Al$_4$GaAsSb$_4$ (space group No. 160), (0001) in-plane biaxial strain of -3%
functional: PET-MAD-S 1.6 (machine-learned potential)
lowest ω$_{opt}$(Γ) (< 0 if imaginary): 38.60 1/cm

MnCo2Ge (space group Fm-3m), at 5 GPa
functional: HSE06
lowest ω$_{opt}$(Γ) (< 0 if imaginary): 226.1 1/cm

In$_2$Au$_2$Sb (space group No. 164)
functional: PBEsol
lowest ω$_{opt}$(Γ) (< 0 if imaginary): 50.71 1/cm

Ge$_5$SSe$_3$Te (space group No. 160)
functional: LDA
lowest ω$_{opt}$(Γ) (< 0 if imaginary): 46.46 1/cm

BiKSe$_2$ (space group No. 160)
functional: LDA
lowest ω$_{opt}$(Γ) (< 0 if imaginary): 70.62 1/cm

alpha-V$_2$Zn$_2$O$_7$
functional: r²SCAN
lowest ω$_{opt}$(Γ) (< 0 if imaginary): 73.52 1/cm
average high-frequency dielectric constant: 4.148
static refractive index n(0) averaged over directions: 2.037

CdSiN$_2$ (space group No. 122), (001) plane strained biaxially by +2.4%, remaining dimensions unchanged
functional: LDA
lowest ω$_{opt}$(Γ) (< 0 if imaginary): 118.2 1/cm
average high-frequency dielectric constant: 5.900
static refractive index n(0) averaged over directions: 2.429
n$_e$ − n$_o$: -0.078

H (space group No. 205), P = 2 GPa
functional: rVV10
remark: doubtful: two programs disagree under rVV10
lowest ω$_{opt}$(Γ) (< 0 if imaginary): 123.7 1/cm